First-principles data

We ran PBEsol on the (30-31) surface of Cr3CoBe3B2 in P-62m and found that its surface energy is 3.4 J/m2.

When alpha-SrTa$_2$O$_6$ (201) is calculated with r2SCAN, the surface energy is 1.0 J/m2.